[r2SCAN+rVV10] AlMe2(OiPr) adsorbed on bare amorphous InGaZnO4, coverage 0.86 × 10¹⁴ cm⁻², molecular state (remark: one small patch, and a learned potential made the glass): shortest bond from adsorbate O to surface Zn = 1.96 Å, shortest bond from adsorbate Al to surface O = 1.83 Å, largest adsorption-induced change in Al-O bond length = 0.162 Å, largest adsorption-induced change in C-O bond length = 0.041 Å, largest adsorption-induced change in Al-C bond length = 0.023 Å
[rev-vdW-DF2] reaction Ir(cod)Cp(g) + 7/6 HCHO(g) → Ir(s) + 17/6 CpH(g) + 7/6 H2O(g), cod: 1,5-cyclooctadiene (remark: this method missed its lab check, putting depositions too far uphill): electronic energy of reaction = -0.06 eV, reaction free energy at 200 °C with each gas at 1 bar = -1.79 eV, reaction free energy at 300 °C with each gas at 1 bar = -2.12 eV, reaction free energy at 400 °C with each gas at 1 bar = -2.45 eV
[PBEsol at r2SCAN's lattice] Si, Au_Si–C_Si, charge state 0, Cs symmetry, close to C3v: average distance between the defect C and its 3 neighbouring Si atoms in a supercell of 64 lattice sites sampled at a single k-point = 1.942 Å
[a collision-limit estimate on ωB97M-V//PBE0-D3(BJ)] gas-phase reaction ZnCl2(PMe3) → ZnCl2 + PMe3 (remark: not checked against measurements): log10 of an upper bound on the high-pressure rate constant in s⁻¹ at 200 °C = 5.9, log10 of an upper bound on the high-pressure rate constant in s⁻¹ at 300 °C = 7.8, log10 of an upper bound on the high-pressure rate constant in s⁻¹ at 400 °C = 9.1
[HSE06 on r2SCAN geometries] amorphous In-Ga-Zn-O (In:Ga:Zn = 3:1:2), O atom (bonded to 3 In and 1 Zn; 3.17 Å from the defect) at an O vacancy (charge 0; the missing O was bonded to 3 In; nearest metals In at 1.8 Å, In at 1.8 Å, In at 2.1 Å, Ga at 3.6 Å and Zn at 3.7 Å) (remark: such values missed their lab check; a learned potential made the glass): ¹⁷O quadrupolar coupling constant C_Q = 1.89 MHz
[HSE06//r2SCAN+rVV10] initially bare rutile TiO2(110), after replacing 2.6 O per nm² by 2 Cl each, reaction O(surface) + 2 HCl(g) → 2 Cl(surface) + H2O(g), 1.15 nm² cell (remark: not checked against measurements; a rebuilt layer, which a real surface needn't reach; sensitive to the slab's thickness): ΔEr averaged over coverage from 0 to this value = -0.74 eV, coverage-averaged reaction energy, 1.7 nm⁻² → this coverage = -0.32 eV
[rev-vdW-DF2//r2SCAN+rVV10] methylated a-SiO2 (SiOCH model) with 2.8 Si-CH3 and 1.4 OH per nm², reaction HCOOH → CH2O2(CH3)* (in which the surface's Si-C bond parts, with what it took from the surface in brackets), A = 1.45 nm² per cell (remark: r2SCAN+rVV10 missed its lab check on barriers; one patch of a glass that a learned potential made; the slab may have a lower form): activation energy from the adsorbed state = 3.11 eV, apparent barrier (transition state vs. separated reactants) = 2.38 eV
[r2SCAN with semicore states] amorphous In-Ga-Zn-O (In:Ga:Zn = 2:2:1), Zn atom (bonded to 4 O at 1.88 to 2.13 Å), quenched sample no. 6, free of defects (remark: such values missed their lab check; a learned potential made the glass; the sign means little, as η is near 1): nuclear quadrupole coupling constant C_Q of ⁶⁷Zn = -22.5 MHz
[r2SCAN+rVV10] TiN(111), with a full layer of NH in the places of the next N, reaction N-H* + TiCl4 → N-TiCl3* + HCl (first ligand exchange), A = 0.93 nm² per surface cell: interatomic distance of the newly created Ti-N bond in the reaction product = 1.89 Å
[ωB97M-V//ωB97X-D3(BJ)] e + InF(OH) → F + In(OH)+ + 2e (dissociative ionization, gas phase) (remark: not checked against measurements): minimum energy thermochemically required for the reaction at 0 K = 11.94 eV
[rev-vdW-DF2] an adlayer of atomic H on Al/Co-terminated CoAl(110), 0.91 nm² cell: work function Φ at 1.1 nm⁻² = 4.99 eV, q_Bader per adsorbate (average, 1.1 nm⁻²) = -0.42 e, work function Φ at 4.4 nm⁻² = 4.97 eV, q_Bader per adsorbate (average, 4.4 nm⁻²) = -0.42 e, work function Φ at 6.6 nm⁻² = 4.85 eV, q_Bader per adsorbate (average, 6.6 nm⁻²) = -0.41 e
[transition-state theory on RPBE with r2SCAN+rVV10's prefactor] a single W adatom on Rh(100) (remark: the same calculation in r2SCAN+rVV10 missed its lab check on barriers; the adatom is metastable, as it's lower once it enters or rearranges the surface): surface-diffusion hop rate per path, lowest-barrier direction, 25 °C = 3.7e-14 s⁻¹, surface-diffusion hop rate per path, lowest-barrier direction, 100 °C = 5.7e-09 s⁻¹, surface-diffusion hop rate per path, lowest-barrier direction, 250 °C = 0.0046 s⁻¹, surface-diffusion hop rate per path, lowest-barrier direction, 400 °C = 8.6 s⁻¹
[r2SCAN+rVV10//rev-vdW-DF2] the reaction Al(CH3CH(CH2)CH3)3* + RhF6* → Al(CH3CH(CH2)CH3)3F* + RhF5* on Al/Rh-terminated RhAl(110) (remark: this method puts whole depositions too far uphill): surface reaction energy ΔE, each adsorbate in its own cell = -4.12 eV
[HSE06 ΔSCF] As-terminated In0.5Ga0.5As(001) capped with Al2O3, In atom (bonded to 1 O at 2.25 Å and 3 As at 2.59 to 2.65 Å; bonded to the added O; 5.5 Å into the In0.5Ga0.5As from the interface) at O on As's site with added H (charge 0; 4.4 Å into the In0.5Ga0.5As from the interface) in a stack (remark: atoms' shifts narrowly missed their lab check; one small model of the interface; the alloy is an ordered stand-in): In 3d BE shift vs. the same atom without the defect = 0.33 eV
[PBEsol on r2SCAN geometries] W substituting for Nb in amorphous NbN, unweighted average over sites (remark: not checked against measurements; a learned potential made the glass; the electronic state varies in some hops; sites were chosen for an easy hop of the host's atom): vacancy-mediated migration barrier into an adjacent Nb vacancy = 1.58 eV, ΔQ relative to Nb self-diffusion (ΔEm − Eb, vacancy mechanism, Eb > 0 for attraction) = 0.09 eV
[DFT (r2SCAN)] monoclinic HfO2, As_O, oxygen site having 3 hafnium neighbours, mean distance 2.08 Å, excess of spin-up over spin-down worth 0 μB at charge +1 and 1 μB at charge 0 (remark: it has rearranged away from the named sites; one charge is never the lowest (negative U)): configuration-coordinate difference ΔQ between the q = +1 and q = 0 equilibrium geometries = 5.27 amu^½ Å, maximum atomic displacement between charge states +1 and 0 = 0.48 Å
[LAK on r2SCAN geometries] amorphous In-Zn-O with In:Zn = 5:1, O atom (neighbours Zn at 1.98 Å (which has 5 O), Zn at 2.07 Å (4 O), Zn at 2.09 Å (5 O), In at 2.20 Å (5 O); 2.34 Å from the defect) with the most spin in its sphere at an O vacancy holding two H (charge +1; as two H on metals; the missing O was bonded to 3 In; nearest metals In at 2.1 Å, In at 2.1 Å, In at 2.2 Å, Zn at 3.3 Å and Zn at 3.4 Å) (remark: a learned potential made the glass; the structure isn't a minimum in HSE06; this form is never the stable one in HSE06): ¹⁷O Fermi contact term = -59.0 MHz, ¹⁷O hyperfine principal value (smallest in magnitude) = -19.0 MHz, ¹⁷O HFC tensor principal value of intermediate magnitude = -20.0 MHz, largest-magnitude principal value of the ¹⁷O hyperfine tensor = -139 MHz
[scalar-relativistic LDA] an isolated pair of neutral Mg and Al atoms, lowest electronic state found, relative to the separate atoms (remark: not checked against measurements): interaction energy at a separation of 0.1 Å = 11585.7 eV, interaction energy at a separation of 0.125 Å = 8133.5 eV, interaction energy at a separation of 0.15 Å = 6007.3 eV, interaction energy at a separation of 0.2 Å = 3569.3 eV, interaction energy at a separation of 0.25 Å = 2255.2 eV, interaction energy at a separation of 0.3 Å = 1493.3 eV
[r2SCAN+rVV10 + harmonic transition-state theory on rescaled rev-vdW-DF2 geometries and vibrations] near-surface Si diffusion into the Al-terminated Al3Ta(110) slab, 1.4 Si atoms/nm², from its most stable site on the surface to that 2.15 to 5 Å deep (remark: not checked against measurements; metastable, as a structure with a displaced host atom lies lower; a lower minimum on the outer side makes the barrier from there higher; the saddle leads to a state with a displaced host atom): log10 k (k in s⁻¹) at 200 °C = -22.7, log10 k (k in s⁻¹) at 300 °C = -16.7, log10 k (k in s⁻¹) at 400 °C = -12.5
[r2SCAN+rVV10] a free-standing (100) film of 7 cation layers cut from polar orthorhombic (Pca21) ZrO2, polar axis c, bare (remark: not checked against measurements): avg. cation Bader charge, cation layer no. 1 from surface, avg. of both faces = 2.60 e, avg. cation Bader charge, cation layer no. 2 from surface, avg. of both faces = 2.67 e, avg. cation Bader charge, cation layer no. 3 from surface, avg. of both faces = 2.68 e, avg. cation Bader charge, cation layer no. 4 from surface, avg. of both faces = 2.68 e
[HSE06 on r2SCAN geometries] amorphous In-Ga-Zn-O (In:Ga:Zn = 4:2:3), H on metal at an O vacancy holding one H (charge -1; with two electrons trapped on metals) (remark: such values missed their lab check, which had only other elements; a learned potential made the glass; most sites may ionize in a larger cell; some sites include a lasting rearrangement of the glass; most sites are probably less stable than at charge +1): ²H quadrupole coupling e²qQ/h (C_Q), average magnitude over 15 sites = 0.061 MHz, lowest absolute value of C_Q(²H) across 15 sites = 0.027 MHz, maximum magnitude of the ²H quadrupolar coupling constant C_Q over 15 sites = 0.091 MHz, ²H NQCC (C_Q) magnitude scatter (1σ, N = 15 sites) = 0.017 MHz, size of the quadrupole coupling C_Q of ²H (mean over the 4 sites where it's bonded to 1 Ga and 1 Zn) = 0.072 MHz, size of the quadrupole coupling C_Q of ²H (mean over the 3 sites where it's bonded to 2 In) = 0.057 MHz
[HSE06 ΔSCF on r2SCAN+rVV10 geometries] pristine MgO (100) facet, surface Mg atom (bonded to 5 O; level with the surface's top heavy atom; one of 16 alike): Mg 2p3/2 BE shift from the substrate signal = 0.77 eV
[DFT (r2SCAN)] MoP (P-6m2), free-standing 1.2 nm diameter [10-10] nanowire, 44 atoms per repeat, as Mo22P22, 300 K, current along the wire (remark: not checked against measurements; magnetic here, unlike the bulk, perhaps spuriously; functionals differ widely on its moments; the k-mesh may miscount a channel): ballistic conductance Gb with EF shifted by -0.2 eV = 3.33 G₀, ballistic conductance Gb with EF shifted by -0.1 eV = 2.91 G₀, ballistic conductance Gb with EF shifted by +0.1 eV = 2.62 G₀, ballistic conductance Gb with EF shifted by +0.2 eV = 1.91 G₀
[DFT (r2SCAN)] asymmetric 48.9° grain boundary (1 -4 0)/(-10 -2 7) (Σ51) in bcc Nb (remark: may depend on the cell's size): radius of the largest sphere containing no nuclei = 2.26 Å
[rev-vdW-DF2] the reaction cyclo[CCHCHCHCHCH]* → cyclo[CCHCHCCHCH]* + H* on W(110) (remark: this method missed its lab check): activation energy from the adsorbed reactant = 0.90 eV
[HSE06+D3(BJ)//r2SCAN+rVV10] Ir_4/GaN(10-10) (clean surface), putative global minimum, unreacted with the surface (remark: the same calculation in r2SCAN+rVV10 missed its lab check; a larger cell may hold a lower, longer shape; the flat form isn't level): per-atom dissociation energy of the supported cluster into isolated adatoms = 1.34 eV, energy released per atom on forming the adsorbed cluster from free gas-phase atoms (positive if exothermic) = 4.90 eV, splitting energy into 2-atom + 2-atom adsorbed clusters = 1.62 eV
[PBEsol + dilute-defect thermodynamics with r2SCAN vibrations] Al3Ni (Pnma), Ni_i, most stable open-site configuration found, dumbbells excluded (remark: not checked against measurements): log10 of the equilibrium defect concentration per lattice site at 400 °C in the stoichiometric crystal = -8.4, log10 of the equilibrium defect site fraction (per lattice site) at 400 °C, 0.2 at.% Al excess = -13.0, log10 of the equilibrium defect site fraction (per lattice site) at 400 °C, 0.2 at.% Ni excess = -4.9
[HSE06 on r2SCAN+rVV10 geometries] tetragonal (P42/nmc) Hf0.5Zr0.5O2 with Sc on 6.25% of the cation sites and compensating vacancies on 1.56% of the O sites, clamped to the polar phase's (111) plane at -1% biaxial strain, in its own lowest orientation, one quasi-random Hf15Zr15Sc2O63 cell (remark: not checked against measurements): highest occupied level relative to that of the polar Pca2_1 film, aligned at the anions = -0.08 eV, E_CBM − E_CBM(polar Pca21 film), aligned at the anions = 0.56 eV
[transition-state theory on rev-vdW-DF2//r2SCAN+rVV10] bare (111) face of copper, RuO4 adsorbed on a full inhibitor layer of hexafluoroacetylacetone (enol) (bound by Hhfac → C5HO2F6* + ½ H2; 2.7 per nm²), less one molecule per cell,, A = 1.48 nm² per cell (remark: not checked against measurements; with estimated vibrations): Arrhenius Ea for molecular desorption at 250 °C = 2.62 eV, log10 of the first-order rate constant for molecular desorption in s⁻¹ at 150 °C = -14.2, log10 of the first-order rate constant for molecular desorption in s⁻¹ at 250 °C = -8.2, log10 of the first-order rate constant for molecular desorption in s⁻¹ at 350 °C = -4.2
[a collision-limit estimate on CCSD(T)//PBE0-D3(BJ)] gas-phase reaction [ZnH(OMe)]2 → 2 ZnH(OMe) (remark: not checked against measurements): log10 of an upper bound on the high-pressure rate constant in s⁻¹ at 200 °C = -3.1, log10 of an upper bound on the high-pressure rate constant in s⁻¹ at 300 °C = 0.5, log10 of an upper bound on the high-pressure rate constant in s⁻¹ at 400 °C = 3.0
[transition-state theory on RPBE//r2SCAN+rVV10] RuAl(110) with 1.0 Cl per nm² on its terrace, etch step *Al + *Cl → AlCl(g) (the Al is an adatom, and takes Cl from the terrace), 1.00 nm² cell (remark: not checked against measurements; its electronic state is in doubt; r2SCAN+rVV10's magnetism here may be an artefact; the products lie above the transition state): log10 of the rate constant of the barrier-crossing step at 25 °C, with k in s⁻¹ = 8.4, log10 of the rate constant of the barrier-crossing step at 250 °C, with k in s⁻¹ = 10.4, log10 of the rate constant of the barrier-crossing step at 600 °C, with k in s⁻¹ = 11.5
[CCSD(T)//ωB97X-D3(BJ)] electron-impact ion-pair formation from gas-phase GeBrI3 giving GeBrI2⁺ and I⁻ (remark: not checked against measurements): minimum energy thermochemically required for the reaction at 0 K = 7.06 eV